Simulation summary

[r²SCAN+U] V₃Y₂O₉ (P2₁, #4): elastic constant C11 = 268 GPa, elastic constant C12 = 117 GPa, elastic constant C13 = 115 GPa, elastic constant C22 = 260 GPa, elastic constant C23 = 102 GPa, elastic constant C33 = 260 GPa